{"formula": "SiO2 over Si3N4", "case": "Si atom (bonded to 1 O at 1.61 Å and 3 N at 1.69 to 1.82 Å; bonded to the added O; 2.3 Å into the amorphous Si3N4 from the interface) at interstitial O (charge -2; 2.6 Å into the amorphous Si3N4 from the interface) in a stack", "xc": "r2SCAN ΔSCF on HSE06 geometries", "remark": "atoms' shifts narrowly missed their lab check; one small model of the interface; the frozen core made Si's shifts 12% too large in test molecules", "Si 2p binding energy shift relative to the average inside the defect-free amorphous Si3N4 [eV]": -0.47}
{"formula": "Hf0.5Zr0.5O2/SiO2 on Si(001)", "case": "Si atom (bonded to 4 O at 1.60 to 1.70 Å; 2.3 Å from the defect's centre; 2.4 Å into the amorphous SiO2 from the Si/SiO2 interface at the channel's lower face) at interstitial H (charge +1; 2.8 Å into the amorphous SiO2 from the SiO2/Hf0.5Zr0.5O2 interface nearest the channel's lower face) in a stack", "xc": "r2SCAN ΔSCF on HSE06 geometries", "remark": "atoms' shifts narrowly missed their lab check; one small model of the interface; the frozen core made Si's shifts 12% too large in test molecules; includes this model's interface dipole", "Si 2p binding energy shift with respect to the average in the interior of defect-free silicon [eV]": 3.85}